DFT results

ZrNbTi₂O₈ (C222, orthorhombic), (010) in-plane biaxial strain of +2.4%, no out-of-plane cell relaxation
functional: DFT (PBE)
remark: doubtful
spin polarisation near the Fermi level: 48.82 %
largest spin moment on one atom: 0.291 μB
energy relative to the unstrained cell: 17.78 meV/atom

Ta3CrVC5 (R3m)
functional: DFT (PBE)
spin polarisation near the Fermi level: 9.75 %

WTi₃O₈ (C2/m, monoclinic), +2% (001) biaxial strain
functional: TPSS
remark: doubtful: the result may owe much to the strain of another method's geometry
spin polarisation near the Fermi level: 38.94 %
largest spin moment on one atom: 0.810 μB

VRu₂NbO₈ (Pm, monoclinic), lattice parameters set to VTa₂NbO₈ values
functional: DFT (r2SCAN)
spin polarisation near the Fermi level: 9.65 %
largest spin moment on one atom: 0.865 μB

Ti₂ReMoS₈ (P3m1, trigonal)
functional: DFT (PBE)
remark: doubtful
spin polarisation near the Fermi level: 14.09 %

Sr₃ZrRuO₇ (I4mm, tetragonal)
functional: DFT (PBE)
spin polarisation near the Fermi level: -51.06 %
largest spin moment on one atom: 1.510 μB

ordered Co₂Si₀.₇₅Ge₀.₂₅ (Pm, monoclinic)
functional: DFT (PBEsol)
spin polarisation near the Fermi level: -6.36 %
largest spin moment on one atom: 0.326 μB

Pb2FeN2 (I4/mmm)
functional: rev-vdW-DF2
remark: doubtful
spin polarisation near the Fermi level: -11.58 %

VTe2, sheet, +3% biaxial strain in its plane
functional: DFT-LDA
spin polarisation near the Fermi level: -14.90 %
largest spin moment on one atom: 0.324 μB
mean in-plane stress, positive in tension: 2.167 N/m

NbTi₃O₈ (C2/m, monoclinic)
functional: revPBE
remark: doubtful: the run may have ended in a false, metastable or unconverged electronic or spin state
spin polarisation near the Fermi level: 5.93 %
largest spin moment on one atom: 0.034 μB

Fe₂Pt₃ (R3̄m, rhombohedral)
functional: DFT-LDA
spin polarisation near the Fermi level: -0.39 %
largest spin moment on one atom: 2.369 μB

ordered Ba₀.₅Ca₀.₅MnBi₂ (P4mm, tetragonal), -1% (100) biaxial strain
functional: DFT (PBE)
remark: not the ground state
spin polarisation near the Fermi level: -11.66 %
largest spin moment on one atom: 3.792 μB

LiCo₆B₄ (P6̄m2, hexagonal), lattice parameters set to LiCo₆P₄ values
functional: DFT (PBEsol)
spin polarisation near the Fermi level: -61.45 %
largest spin moment on one atom: 1.208 μB

MgNiFe4O8 (R3m)
functional: DFT (PBE)
spin polarisation near the Fermi level: -12.47 %
largest spin moment on one atom: 3.852 μB

MnPtNi₆ (Fm3̄m, cubic), +2.25% [001] uniaxial strain, lateral dimensions fixed
functional: DFT (PBEsol)
remark: doubtful
spin polarisation near the Fermi level: -50.18 %

Fe₂Co₃Ag₃ (P4mm, tetragonal), +1.5% strain applied along the [001] axis
functional: DFT (PBEsol)
remark: doubtful
spin polarisation near the Fermi level: -51.65 %

ScMn₅Sn₂C₂ (I4/mmm, tetragonal), +1.5% (110) biaxial strain
functional: DFT (PBE)
spin polarisation near the Fermi level: -34.36 %
largest spin moment on one atom: 2.814 μB
energy relative to the unstrained cell: 2.537 meV/atom
mean in-plane stress, positive in tension: 2.034 GPa

CoAl (Pm-3m), on the lattice of RhAl
functional: DFT (r2SCAN)
remark: doubtful
spin polarisation near the Fermi level: 43.34 %

HfMnGe (P6̄2m, hexagonal), +1.5% strain applied along the [0001] axis
functional: DFT (PBEsol)
remark: doubtful
spin polarisation near the Fermi level: -22.87 %
largest spin moment on one atom: 2.153 μB

Cr2W3N5 (P-6m2)
functional: DFT (PBE)
remark: doubtful
spin polarisation near the Fermi level: 22.76 %
largest spin moment on one atom: 0.687 μB

spinel Mg₂VO₄, magnetic ordering: ferromagnetic
functional: DFT (r2SCAN)
spin polarisation near the Fermi level: 100 %
largest spin moment on one atom: 1.023 μB

Li₂DyIn (Fm3̄m, cubic)
functional: DFT-LDA
spin polarisation near the Fermi level: -93.89 %
largest spin moment on one atom: 4.639 μB

titanium trifluoride, free-standing 2D crystal, ε_biax = -2% in plane
functional: DFT (PBEsol)
spin polarisation near the Fermi level: 100 %
largest spin moment on one atom: 0.789 μB

RuNbO₄ (I4̄m2, tetragonal)
functional: DFT (PBEsol)
remark: doubtful
spin polarisation near the Fermi level: -24.12 %
largest spin moment on one atom: 0.278 μB